Calculated properties

Within r²SCAN, the cesium strontium iridium oxide Cs2Sr2IrO6 (C2/m, no. 12) is found to have a magnetization M of 0.00 μ_B/atom.